First-principles data

1. MoPt2 (space group I4/mmm, tetragonal): r2SCAN+SOC DOS near E_F (about ±0.4 eV) 0.668 states/eV per atom